Q: What does r2SCAN give for Sc2Ru2Si2C in #12?
A: The average net Bader charge per Sc atom is 1.64 e, the average net Bader charge per Ru atom is -0.90 e, the average net Bader charge per Si atom is -0.11 e and the average net Bader charge per C atom is -1.25 e.